1. gas-phase ion-pair formation e⁻ + CuCl(NMe3) → CuCl⁻ + NMe3⁺ + e⁻: B2GP-PLYP-D3(BJ)//ωB97X-D3(BJ) (remark: not checked against measurements) thermochemical onset at 0 K 8.40 eV
2. TeO(g) + e⁻ → Te(g) + O⁻(g): PBE0-D3(BJ)//ωB97X-D3(BJ) (remark: not checked against measurements) thermochemical onset at 0 K 2.32 eV
3. the gas-phase dissociative ionization e⁻ + SbPhCl2 → SbCl2⁺ + Ph + 2 e⁻: PBE0-D3(BJ)//ωB97X-D3(BJ) (remark: not checked against measurements) thermochemical onset at 0 K 11.18 eV
4. the gas-phase dissociative electron attachment e⁻ + Nb(OEt)5 → Nb(OEt)4⁻ + OEt: PBE0-D3(BJ)//ωB97X-D3(BJ) (remark: not checked against measurements; a structure keeps a stray imaginary mode) thermochemical onset at 0 K 3.27 eV
5. F-atom loss on electron ionization of gaseous IrH₂F (products: IrH₂⁺ + F + 2 e⁻): B2GP-PLYP-D3(BJ)//ωB97X-D3(BJ) (remark: not checked against measurements) thermochemical onset at 0 K 12.78 eV
6. gas-phase ion-pair formation e⁻ + Hf(SMe)4 → Hf(SMe)3⁺ (rearranged) + SMe⁻ + e⁻: B2GP-PLYP-D3(BJ)//ωB97X-D3(BJ) (remark: not checked against measurements) thermochemical onset at 0 K 8.52 eV
7. the gas-phase dissociative ionization e⁻ + HfF → Hf + F⁺ + 2 e⁻: CCSD(T)//ωB97X-D3(BJ) (remark: not checked against measurements; an atom's spin-orbit lowering may be too small) thermochemical onset at 0 K 24.26 eV
8. Ta(SiH₃)F₃⁻ formation by electron attachment to gas-phase Ta(SiH₃)F₄ with loss of a neutral fluorine atom: ωB97M-V//ωB97X-D3(BJ) (remark: not checked against measurements) thermochemical onset at 0 K 4.45 eV
9. the gas-phase dissociative ionization e⁻ + WH2Cl3 → WH2Cl2 + Cl⁺ + 2 e⁻: B2GP-PLYP-D3(BJ)//ωB97X-D3(BJ) (remark: not checked against measurements; a structure keeps a stray imaginary mode) thermochemical onset at 0 K 16.53 eV
10. the gas-phase ion-pair formation e⁻ + Sn(NMe2) → Sn⁺ + NMe2⁻ + e⁻: r2SCAN-D4//ωB97X-D3(BJ) (remark: not checked against measurements) thermochemical onset at 0 K 9.29 eV
11. the gas-phase dissociative ionization e⁻ + C2F3Br → CFBrCF⁺ (rearranged) + F + 2 e⁻, parent molecule: bromotrifluoroethylene: CCSD(T)//ωB97X-D3(BJ) (remark: a ground state's spin is unsure) thermochemical onset at 0 K 14.93 eV
12. gas-phase dissociative electron attachment e⁻ + AsH2(OSiMe3) → AsH(OSiMe3)⁻ + H: B2GP-PLYP-D3(BJ)//ωB97X-D3(BJ) (remark: not checked against measurements) thermochemical onset at 0 K 1.76 eV